| Formula | Functional | Molar reaction entropy Δ<sub>r</sub>S at T = 298 K and p = 1 bar [J/(mol K)] | ΔZPE of reaction [kJ mol⁻¹] |
|---|---|---|---|
| gas-phase abstraction reaction of F atoms with Ga(C<sub>2</sub>H<sub>5</sub>)<sub>3</sub> to give Ga(C<sub>2</sub>H<sub>4</sub>)(C<sub>2</sub>H<sub>5</sub>)<sub>2</sub> and HF | ωB97X-D3(BJ) | 12.9 | -7.2 |